DFT results

Within DFT-r2SCAN, the P_Ge–B_Ge center in diamond-cubic Ge (at the measured lattice, charge 0, C3v symmetry, local vibrational mode: the highest of 4, 2-fold degenerate) is found to have a vibrational frequency in the harmonic approximation of 522 cm^-1, a harmonic mode frequency ω (64-site supercell, Brillouin zone sampled at one point) of 531 cm^-1 and a harmonic LVM frequency for ¹⁰B instead of ¹¹B at the defect B site of 545 cm^-1. The band of the Hf-O stretch of OH bonded to Hf (mixed with the Ti-O stretch of O bonded to C, Hf and Ti; Hf-O stretch of O bonded to Hf and Ti; 2 modes per cell) at the reacting site after the step Hf-O-H* + Ti(OMe)4 → Hf-O-Ti(OMe)3* + MeOH (earlier: HfCl4 binds at O-H and loses Cl as HCl, then H2O replaces the grafted group's Cl with OH, releasing HCl (three times)) on α-cristobalite SiO2(101) with 4.9 single silanols per nm² (1.6 nm² cell) was studied in DFT-PBEsol (remark: such values missed their lab check in r2SCAN+rVV10; the product may have lower forms; less sure, as it couples to atoms that were held), where its intensity-weighted band center in the harmonic approximation equals 514 cm^-1. Within HSE06 at r²SCAN's lattice, Li on Hf's site in monoclinic HfO2 [P21/c] (charge -1, C1 symmetry, local vibrational mode: the only one, mainly a stretch of O-O) (remark: its lab check passed, but had no case like this; may lie within the host's longitudinal optical band) is found to have a vibrational frequency in the harmonic approximation of 952 cm^-1. The band of the up-and-down vibration of H bonded to three Mo (mixed with the in-plane vibration of H bonded to three Mo; one mode per cell) at the reacting site after the step SiH4 → SiH3* + H* on bare Mo(110) (1.1 nm² cell) was studied in rev-vdW-DF2 (remark: such values missed their lab check in r2SCAN+rVV10; the product may have lower forms), where its vibrational frequency in the harmonic approximation equals 1209 cm^-1. Within r²SCAN+rVV10, the band of the O-C stretch of CH2 bonded to C and O (mixed with the C-C stretch of CH3 bonded to C; 2 modes per cell) at the reacting site after the step O-H* + Si(OEt)4 → O-Si(OEt)3* + EtOH on amorphous InGaZnO₄ surface with 6.9 OH groups per nm² (simulation cell of 1.2 nm²) (remark: such values missed their lab check in r2SCAN+rVV10; one small patch, and a learned potential made the glass; the product may have lower forms) is found to have an intensity-weighted band center in the harmonic approximation of 1066 cm^-1. The band of the rock of CH3 bonded to Si (mixed with the antisymmetric Si-C stretch of CH3 bonded to Si; the 2nd highest in wavenumber of 3 such; 2 modes per cell) at the reacting site after the step N-H* + SiMe3(NMe2) → N-SiMe3* + HNMe2 on β-Si3N4(10-10) with 4.5 NH2 and 4.5 NH per nm² (1.3 nm² cell) was studied in r²SCAN+rVV10 (remark: such values missed their lab check in r2SCAN+rVV10; the product may have lower forms), where its intensity-weighted band center in the harmonic approximation equals 775 cm^-1 and its harmonic wavenumber after deuteration (H → D) equals 639 cm^-1. C on Si's site next to a vacancy of Si in 4H-SiC [P63mc] (4H polytype, charge -2, Cs symmetry, local vibrational mode: the 2nd highest of 4 found about its light atoms, mostly of atoms other than the defect's C, in a phonon gap) was studied in HSE06 at r²SCAN's lattice (remark: its lab check passed, but had no case like this; the ground state's spin is unsure; further local modes may be missing), where its vibrational frequency in the harmonic approximation equals 707 cm^-1. Within rev-vdW-DF2, the band of the rock of CH3 bonded to C (the higher in wavenumber of 2 such; one mode per cell) at the reacting site after the step Pt(MeCp)Me3 → Pt(MeCp)Me2* + Me* on Ru(0001), with a quarter layer of O in hcp hollows (2×2) (1.0 nm² cell) (remark: such values missed their lab check in r2SCAN+rVV10; the product may have lower forms) is found to have a vibrational frequency in the harmonic approximation of 1005 cm^-1.